Calculated properties

KBaSb (F-43m, no. 216), (110)-oriented surface, 11.5 Å thick layer by MGGAC => calculated min. direct gap 1.779 eV
Mg2Cd2Se3Te (R3m, no. 160), (11-20)-oriented surface, 6.5 Å thick layer by HSE06 hybrid DFT => calculated min. direct gap 2.660 eV
Sn2PtS5Se (Cm), sheet, 1 layer by MS-B86bl => calculated min. direct gap 2.117 eV
Mg3Bi2 (R-3c) by HSE06 hybrid DFT (remark: doubtful: the gap is so narrow that the bands may be crossed or inverted) => calculated min. direct gap 0.109 eV